Simulation summary

GGA-PBEsol run on CoIr2Mo (space group Amm2), point defect Pt_Ir (site 2 of 3), 1 out of 16 finished: DOS within ~0.4 eV of E_F = 0.770 states/eV per atom, near-E_F spin polarization = 2.10 %, net spin magnetic moment per cell = 4.189 Bohr magnetons, maximum spin magnetic moment on a single atom = 0.598 Bohr magnetons
HSE06 hybrid DFT run on α-MoB2 (space group P6/mmm), Zn substituting for Mo, 1 in 8 finished: DOS within ~0.4 eV of E_F = 0.330 states/eV per atom
v2-sregTM run on AuSe6Br2 (space group P-1), I substituting for Br, 1 in 6 (remark: doubtful: the average over energy may be far from the value at the Fermi level itself, and can even change the other way) finished: DOS within ~0.4 eV of E_F = 0.292 states/eV per atom
SG4 run on rocksalt tantalum monocarbide finished: DOS within ~0.4 eV of E_F = 0.307 states/eV per atom
WC run on MnPdTe4 (space group P2/m) finished: DOS within ~0.4 eV of E_F = 0.538 states/eV per atom, near-E_F spin polarization = -11.75 %, maximum spin magnetic moment on a single atom = 2.866 Bohr magnetons
r2SCAN meta-GGA run on Ir3Si2 (space group P-3m1) finished: DOS within ~0.4 eV of E_F = 0.186 states/eV per atom
r2SCAN+rVV10 run on Sc4CoPd2Zn (space group R-3m), neutral O interstitial, 32-atom cell finished: DOS within ~0.4 eV of E_F = 0.586 states/eV per atom
GGA-PBEsol run on CaGaIn6 (space group P4/mmm), point defect V_In^× (site 2 of 2), cell size N_atoms = 32 finished: DOS within ~0.4 eV of E_F = 0.473 states/eV per atom
BLYP run on Si2Ti2V (space group P4/mbm) finished: DOS within ~0.4 eV of E_F = 0.662 states/eV per atom
MS1 run on AlCSc2Zr (space group P4/mmm), point defect B_C, 1 out of 6 finished: DOS within ~0.4 eV of E_F = 0.371 states/eV per atom
OFR2 run on Ge4Pd3Rh (space group Pm), point defect Pd_i^×, cell size N_atoms = 32 finished: DOS within ~0.4 eV of E_F = 0.278 states/eV per atom
r2SCAN meta-GGA run on C2Hf3N3Zr2 (space group R3m), point defect Ta_Zr (next to 6 N), 16.7% Ta doping finished: DOS within ~0.4 eV of E_F = 0.237 states/eV per atom
N12 run on Hf2ScZn9 (space group C2/m) finished: DOS within ~0.4 eV of E_F = 0.650 states/eV per atom
HSE06 hybrid DFT run on CS3Te3Y8 (space group R-3m), point defect H_i^×, cell size N_atoms = 30 finished: DOS within ~0.4 eV of E_F = 0.324 states/eV per atom
GGA-PBEsol run on Y4Ag (space group I4/m), neutral Y interstitial, 25-atom cell finished: DOS within ~0.4 eV of E_F = 1.297 states/eV per atom
GGA-PBEsol run on PdSn4 (space group C2/m), Pb substituting for Sn (site 3 of 3), 1 in 24 finished: DOS within ~0.4 eV of E_F = 0.459 states/eV per atom